DFT results

The initial uptake of tricarbonyl(trimethylenemethane)ruthenium with no inhibitor on bare Co(0001) surface relative to amorphous SiO2 with 4.1 OH nm⁻² (at 10 Pa precursor) was studied in transition-state theory on optB88-vdW//r2SCAN+rVV10 (no better than guessing on published processes) (remark: r2SCAN+rVV10 missed its lab check on sticking probabilities; first steps on ideal surfaces, not a film's selectivity; one patch of a glass that a learned potential made; the reference surface relaxed to a lower form; the slab has a lower form; this approach missed its lab check on selectivity; uptake on Co(0001) may be too high), where its log10[uptake rate on Co(0001) / uptake rate on SiO2] at 150 °C equals 4.6.